Computed values

Rb2PdH4 in I4/mmm, (100) surface, 9.0 Å film by DFT-r2SCAN => electron affinity (EA) 1.78 eV